Task: estimate the HSE06 result for a Sr–Ti defect pair (Sr_Zr–Ti_Zr) in monoclinic ZrO2 [P21/c] (remark: the host may rearrange around Sr_Zr–Ti_Zr(0); the host may rearrange around Sr_Zr(0)).
Answer: binding energy Eb for (Sr_Zr-Ti_Zr)^{×} from Sr_Zr^{×} + Ti_Zr^{×} (isolated defects minus complex) 0.85 eV

Task: estimate the HSE06 result for Cl on Te's site next to a vacancy of Te in zinc-blende CdTe [F-43m] (remark: the host may rearrange around Cl_Te–v_Te(+1)).
Answer: binding energy Eb for EF = Ev + Eg/2 (isolated defects minus complex) -0.39 eV and binding energy Eb for neutral defects (isolated defects minus complex) 0.36 eV